Computed values

Compound, System, Theory, Remark, Stable charge state at the VBM of amorphous InGaZnO₄ [e], Stable charge q with the Fermi energy at the amorphous InGaZnO₄ conduction-band edge [e]
substitutional Ga on an Si site near the amorphous SiO₂/amorphous InGaZnO₄ interface, "distance to interface 2 = 5.7 Å, in a-SiO₂, O coordination number 4", HISS, one site in one model; shallow levels aren't counted, 1, -1
substitutional Cu on an Ga site near the amorphous HfO₂/amorphous InGaZnO₄ interface, "a-InGaZnO₄ side of interface 1, d = 3.1 Å", DFT-r2SCAN, one site in one model; shallow levels aren't counted, 0.00, -1